Calculated properties

A vacancy on the Sr sublattice (V_Sr) in antiferrodistortive SrTiO3 (M_tot = 1 μ_B at q = -1, M_tot = 0 μ_B at q = -2) was studied in HISS (remark: one charge is never the lowest (negative U); depends on the cell's size; may include a distortion of the host itself), where its mass-weighted displacement ΔQ between the charge states (-1/-2) equals 3.98 amu^½ Å and its largest displacement of an atom between the charge states (-1/-2) equals 0.25 Å.
Within DD-PBE0 on HSE06 geometries, a Ti-on-Ga substitution (Ti_Ga) in GaP (charge -1, spin 1, about Td symmetry, nucleus: P with 4 Ga at 2.35 to 2.36 Å, 5.97 Å from the atom with the most spin, mean of 12 alike) (remark: the isotropic part lacks core polarization) is found to have an isotropic ³¹P hyperfine coupling a of 3.90 MHz and an axial ³¹P hyperfine coupling b (A∥ = a + 2b) of 0.44 MHz.
Within CCSD(T)//ωB97X-D3(BJ), dissociative electron attachment to gas-phase WF5(NH2) producing WF5⁻ and NH2 (remark: not checked against measurements) is found to have a thermochemical threshold energy at 0 K of 0.98 eV.
A Zn atom (neighbours O at 1.95, 1.98, 1.99 and 2.09 Å; nearest metal Zn at 2.81 Å; 2.42 Å from the defect) at interstitial H (charge +1; as a hydroxyl; nearest metals Zn at 2.4 Å, Zn at 2.5 Å, Zn at 2.5 Å, Zn at 2.6 Å and Zn at 2.6 Å) in amorphous Ga-Zn mixed oxide with a molar Ga-to-Zn ratio of 1:5 was studied in r2SCAN ΔSCF (remark: not checked against measurements; a learned potential made the glass; without the cell's charged background, about 0.2 eV higher per unit of positive charge), where its core-level Zn 2p binding-energy shift (relative to its element's mean in the defect-free film) equals 0.44 eV.
chromium interstitial in amorphous Si3N4 (EF at midgap) was studied in HSE06 on r2SCAN geometries (remark: not checked against measurements; a learned potential made the glass; no lower charge was tried; the guest binds to a flaw of the glass in some cells), where its most stable charge state equals 0.00 e.
Within DFT-r2SCAN, a W-on-Mo substitution (W_Mo) in MoP [P-6m2] is found to have a Bader charge of W of 0.91 e, a magnetic moment of W of 0 μB, a relaxation volume of 0.1 Å³, a shortest W-P distance of 2.45 Å and a shortest W-Mo distance of 3.18 Å.
Within PBE0-D3(BJ)/SMD//B3LYP-D4, the aqueous-phase oxidation of SiH2F-SiH3 (a model cluster for silicon) by ClO⁻ at the Si-Si bond (explicit solvation by 3 extra waters, 1 molar etchant, oxidation in more than one elementary step) (remark: this method missed its lab check; rough, as its top isn't a saddle; only the oxidant's O transfer was searched, and its Cl transfer may be much faster) is found to have a Gibbs energy barrier at 25 °C (largest rise from the reactants or any minimum reached first) of 41.6 kJ/mol and a log10 of the Eyring rate per bond in s⁻¹ (25 °C, 1 mol/L of etchant) of 5.5.
A Cl-on-Se substitution (Cl_Se) in orthorhombic Sb2Se3 [Pnma] (substitutional on Wyckoff letter c (multiplicity 4), antimony coordination number 3, mean neighbour distance 2.76 Å) was studied in r2SCAN+rVV10 with HSE06 band edges (remark: a lower state may be missing; this method missed its lab check), where its transition level above valence band (+1/-1) equals 1.21 eV and its transition level below conduction band (+1/-1) equals 0.21 eV.
the aqueous conversion of [Sr(SO4)(OH)(H2O)5]⁻ (capped trigonal prismatic, singlet, ligand bound by 1 sulfuryl O) to [Sr(SO4)(OH)(H2O)3]⁻ (trigonal prismatic, singlet, ligand bound by 2 sulfuryl O) (balanced by liquid water; ligand, in any protonation state: sulfate) was studied in r2SCAN-D4/SMD//B3LYP-D4 with no outer waters (remark: not checked against measurements), where its standard Gibbs energy change at 25 °C equals 12.5 kJ/mol.
perovskite BaTiO3 with 1 Ba replaced by La and 1 Ti by Sc in a supercell of 8 formula units (single-domain crystal at 0 K modeled by one zero-stress SQS, strain held fixed, space group R3m, pseudocubic lattice constants a ≤ b ≤ c) was studied in r2SCAN+rVV10 with PBEsol's Born charges and ε∞ (remark: this method missed its lab check; the cell is polar, so this may be a frozen ferroelectric's response), where its permittivity between fields of ±1 MV/cm (along c) equals 57.2, its polarization induced by 1 MV/cm (along c, in the stiffer sense) equals 4.11 μC/cm², its energy density stored at 1 MV/cm (along c, in the stiffer sense) equals 1.97 J/cm³, its polarization induced by 1 MV/cm (along c, in the softer sense) equals 5.85 μC/cm² and its energy density stored at 1 MV/cm (along c, in the softer sense) equals 3.20 J/cm³.
the reaction AlFI3* → AlFI2* + I* on Al-terminated D023-ZrAl3(110) was studied in harmonic transition-state theory on rev-vdW-DF2 (remark: this method missed its lab check on barriers), where its log10 of the forward rate constant in s⁻¹ (200 °C) equals 8.6, its log10 of the forward rate constant in s⁻¹ (300 °C) equals 9.3, its log10 of the forward rate constant in s⁻¹ (400 °C) equals 9.8 and its log10 of the backward rate constant in s⁻¹ (300 °C, per site at unit coverages) equals -1.6.
An In atom (bonded to 5 O at 2.07 to 2.15 Å) in amorphous In-Ga-Zn oxide (In:Ga:Zn = 3:2:1) (defect-free, quenched sample 3) was studied in LAK on r2SCAN geometries (remark: such values missed their lab check, which had only other elements; a learned potential made the glass), where its quadrupole coupling C_Q of ¹¹⁵In equals 192 MHz.
A complex of a Sr-on-Hf substitution and a Zr-on-Hf substitution (Sr_Hf–Zr_Hf) in monoclinic HfO2 (charge -1, spin 1/2, about C1 symmetry, nucleus: Sr with 7 O at 2.28 to 2.48 Å, part of the defect, 2.37 Å from the atom with the most spin) was studied in DD-PBE0 on HSE06 geometries (remark: the isotropic part lacks core polarization), where its isotropic ⁸⁷Sr hyperfine coupling a equals -17.1 MHz and its axial ⁸⁷Sr hyperfine coupling b (A∥ = a + 2b) equals -5.62 MHz.
Within rev-vdW-DF2, the reaction RhF5* → RhF4* + F* on Si-terminated MnP-type RhSi(011) (axes b < a < c) precovered with 7.6 F per nm² (slab area 1.58 × 10⁻¹⁴ cm² per cell) (remark: this method missed its lab check on clean surfaces' barriers; the surface itself rearranges; an adsorbed state may be short-lived; the layer rearranges into a higher form than its reference, and a lower one may exist; the search may have missed a lower arrangement of the layer) is found to have a reverse activation barrier from the separately adsorbed products of 3.42 eV.
The reaction Al-N + H2 → Al-H + H-N of one molecule with one Al-N bond in Al3O3N in non-crystalline form (for cleavage of one typical Al–N bond of length 1.97 Å, Al center bound to 3 O and 2 N, departing N bound to 4 Al, angles at N of 88°, 98° and 124° to the bond) was studied in transition-state theory on r2SCAN+rVV10 (remark: not checked against measurements; a learned potential made the glass; other bonds change too; no tunnelling or back reaction), where its log10 of the prefactor in s⁻¹ (including the zero-point term, 25 °C) equals 14.4, its log10 of the prefactor in s⁻¹ (including the zero-point term, 400 °C) equals 13.6 and its log10 of the prefactor in s⁻¹ (including the zero-point term, 900 °C) equals 13.3.
Within r2SCAN+rVV10 on r2SCAN geometries, cleavage along the (001) plane of TiO2 [P42/mnm] (rutile structure, stepped cleavage, 4.60 Å × 9.19 Å surface cell) (remark: not checked against measurements; may depend on the slab's thickness) is found to have a relaxed work of separation (both faces together, for the lowest structure found in r2SCAN) of 3.45 J/m².
Within DD-PBE0 on HSE06 geometries, Mn on Ga's site next to S on N's site in wurtzite GaN [P63mc] (charge +1, spin 2, about Cs symmetry, nucleus: Mn with 3 N at 1.90 to 1.97 Å and 1 S at 2.34 Å, part of the defect and with the most spin) is found to have a net spin on the atom (in its Voronoi cell) of 3.707 electrons.
Within DFT-r2SCAN, vacancy-mediated Ti diffusion in Nb2N [P-31m] (Nb-site substitutional–vacancy pair, vacancy also on the Nb site) (remark: not checked against measurements) is found to have a solute-vacancy binding energy (positive if they attract) of -0.01 eV.
the exchange reaction Hf(CH3)Cl3(g) + Al(CH3)3(g) → Hf(CH3)2Cl2(g) + Al(CH3)2Cl(g) was studied in CCSD(T)//ωB97X-D3(BJ) (remark: not checked against measurements), where its reaction enthalpy at 298 K equals 24.9 kJ/mol.
Within optB88-vdW//rev-vdW-DF2, the reaction 1/14 Mo5Si3(s) + SiH2I2(g) → 5/14 MoSi2(s) + 1/2 SiI4(g) + H2(g) (remark: not checked against measurements) is found to have an electronic reaction energy of -0.28 eV, a reaction free energy with each gas at 1 bar (200 °C) of -0.44 eV, a reaction free energy with each gas at 1 bar (300 °C) of -0.47 eV and a reaction free energy with each gas at 1 bar (400 °C) of -0.50 eV.
Within r2SCAN with a full core hole, an O atom (of a hydroxyl; neighbours In at 2.14 Å (which has 5 O), In at 2.25 Å (5 O); H at 0.979 Å; 0.98 Å from the defect) at interstitial H (charge +1; as a hydroxyl; nearest metals In at 2.6 Å, In at 2.6 Å, In at 2.6 Å, Zn at 2.7 Å and Zn at 3.0 Å) in a-InGaZnO4 model prepared by cooling at 3 K/ps (spectral broadening 1 eV, measured ZnO peak used as the energy calibration standard) (remark: not checked against measurements; a learned potential made the glass) is found to have a peak cross-section of the O K-edge absorption (1st of 3 peaks) of 0.69 Mb, a peak cross-section of the O K-edge absorption (2nd of 3 peaks) of 1.03 Mb and a peak cross-section of the O K-edge absorption (3rd of 3 peaks) of 1.13 Mb.
gaseous CoBr(CO)3 (name: bromotricarbonylcobalt) was studied in binary-encounter-Bethe (BEB) theory on G0W0 levels//ωB97X-D3(BJ) (remark: not checked against measurements; a ground state's spin is unsure), where its peak total electron-impact ionization cross section equals 16.3 Å² and its electron energy at the peak of the ionization cross section equals 92 eV.
Within HISS, a Ge dangling bond (backed by two Ge and one Si) near the interface of SiO2 on relaxed Si0.25Ge0.75(001) (0.5 Å into the Si0.25Ge0.75 from interface 2, total charge 0, reaction: Ge• + H2O → Ge-OH + H) (remark: one path at one site in one model; the bonds that change differ from those named; the released atom ends up bonded, not free; may include a change elsewhere in the stack; not checked against measurements) is found to have an energy of the transition state relative to the neutral dangling bond alone and H2O in the gas of 1.23 eV and an energy of the final state relative to the neutral dangling bond alone and H2O in the gas of 0.20 eV.
Si-Ge bond oxidation in SiGe (modeled as a SiF3-Ge(GeH3)3 cluster) by peracetic acid (PAA) in aqueous solution (explicit solvation by 3 extra waters, 1 molar etchant, oxidation in more than one elementary step) was studied in ωB97M-V/SMD//B3LYP-D4 (remark: this method missed its lab check; ωB97M-V's barriers for Ge and SiGe are far above those from measured etch rates), where its gas-phase electronic part of the Gibbs energy barrier at 25 °C equals 60.9 kJ/mol, its continuum solvation part of the Gibbs energy barrier at 25 °C equals -76.0 kJ/mol, its zero-point part of the Gibbs energy barrier at 25 °C equals 5.7 kJ/mol, its thermal enthalpy part of the Gibbs energy barrier at 25 °C equals -4.1 kJ/mol and its entropic (-TΔS) part of the Gibbs energy barrier at 25 °C equals 67.1 kJ/mol.